DFT results

PBEsol + Landauer transport gives the bcc W(110) / 11 atomic planes of Ta-terminated rock-salt TaN(111) / bcc W(110) junction (listed from the bottom up, matched at 6:5:6 surface cells, strained by up to 1.3%, each crystal's close-packed rows turned from the last one's by 19° then 19°) (remark: the same calculation in r2SCAN missed its lab check on sharp joins of pure metals; an idealized interface) a RA product of 3.29 fΩ m², a mean electron reflection probability of 74.9 % and a G/A (Landauer) of 0.2279 ×10¹⁵ S/m². PBEsol + Landauer transport gives the hcp Ru(0001) / 4 atomic planes of hcp Ti(0001) / fcc Rh(111) junction (listed from the bottom up, matched at 16:13:16 surface cells, strained by up to 1.2%, each crystal's close-packed rows turned from the last one's by 14° then 14°) (remark: the same calculation in r2SCAN missed its lab check on sharp joins of pure metals; an idealized interface) a RA product of 1.88 fΩ m², a mean probability of electron backscattering into the lower Ru for incidence from that side of 75.3 %, an electron reflection coefficient R (mean), top Rh side incidence of 81.1 % and a G/A (Landauer) of 0.4163 ×10¹⁵ S/m². r²SCAN + Landauer transport gives 7 atomic planes of B1 TaN(111), Ta-terminated, between CsCl-type RuAl(110) electrodes (bottom-up layer order, 8:12:8 surface meshes in the common cell, largest strain 3%, in-plane misorientation of close-packed rows 7° between layers 1 and 2 and 7° between layers 2 and 3) (remark: this method missed its lab check on sharp joins of pure metals; an idealized interface; it has moments that may be an artifact) a RA product of 3.69 fΩ m², a mean electron reflection probability of 83.3 % and a G/A (Landauer) of 0.2258 ×10¹⁵ S/m². LAK + Landauer transport gives the bcc Mo(110) / fluorite AuAl2(110) junction (listed bottom to top, 4:1 surface-cell match, strain ≤ 2.4%, close-packed rows parallel) (remark: the same calculation in r2SCAN missed its lab check on sharp joins of pure metals; an idealized interface) a RA product of 2.30 fΩ m², a mean probability of electron backscattering into the lower Mo for incidence from that side of 75.6 %, an average electron reflection probability on incidence from the upper AuAl<sub>2</sub> of 56.7 % and a G/A (Landauer) of 0.2877 ×10¹⁵ S/m². LAK + Landauer transport gives the fcc Al(111)/Ti-terminated rocksalt TiN(111)/fcc Al(111) heterostructure with a TiN thickness of 7 atomic planes (listed from the bottom up, strained by up to 3.7%, close-packed rows parallel, the two leads twinned) (remark: the same calculation in r2SCAN missed its lab check on sharp joins of pure metals; an idealized interface) a RA product of 7.28 fΩ m², a mean electron reflection probability of 90.5 % and a G/A (Landauer) of 0.1244 ×10¹⁵ S/m². PBEsol + Landauer transport predicts that the Σ57 (445)[1-10] symmetric tilt grain boundary in fcc Rh (remark: the same calculation in r2SCAN missed its lab check) has a RA product of 0.242 fΩ m², a mean electron reflection probability of 34.9 % and a G/A (Landauer) of 1.440 ×10¹⁵ S/m². PBEsol + SOC + Landauer transport gives the junction of two (111)-oriented face-centered cubic iridium crystals separated by 7 atomic planes of (110)-oriented body-centered cubic tungsten (bottom-up layer order, 15:14:15 surface meshes in the common cell, largest strain 1.8%, in-plane misorientation of close-packed rows 11° between layers 1 and 2 and 11° between layers 2 and 3, twinned electrodes) (remark: the same calculation in r2SCAN missed its lab check on sharp joins of pure metals; an idealized interface) a RA product of 2.67 fΩ m², a mean electron reflection probability of 82.7 % and a G/A (Landauer) of 0.3099 ×10¹⁵ S/m². LAK + Landauer transport gives the fcc Cu(111) / 4 atomic planes of W2N (fcc metal with ordered N in half of its octahedral holes)(001) / fcc Cu(111) junction (bottom-up layer order, 10:3:10 surface meshes in the common cell, largest strain 1.4%, in-plane misorientation of close-packed rows 14° between layers 1 and 2 and 14° between layers 2 and 3, twinned electrodes) (remark: the same calculation in r2SCAN missed its lab check on sharp joins of pure metals; an idealized interface) a RA product of 2.14 fΩ m², a mean electron reflection probability of 70.5 % and a G/A (Landauer) of 0.3290 ×10¹⁵ S/m².